Simulation summary

## Na4H2O2BrCl [Pm]
r2SCAN meta-GGA results
electron band mass: 0.41 m₀